Computed values

Q: What does perturbation theory (r2SCAN) give for BaSrMgP2 in Cmc21, no. 36 (temperature: 900, bands: hse06, carriers: electrons, doping: 19)?
A: The clamped-ion permittivity ε_∞ used for AMSET transport calculations is 7.2.

Task: estimate the perturbation theory (r2SCAN) result for Ag2In2Te3S in C2, no. 5.
Answer: clamped-ion permittivity ε_∞ used for AMSET transport calculations 9.0

Task: estimate the perturbation theory (r2SCAN) result for RbBi4Se7 in C2/m.
Answer: clamped-ion permittivity ε_∞ used for AMSET transport calculations 10.2

Task: estimate the perturbation theory (r2SCAN) result for GeTe2 in P21/c, no. 14 (temperature: 900, bands: hse06, carriers: holes, doping: 19).
Answer: clamped-ion permittivity ε_∞ used for AMSET transport calculations 12.6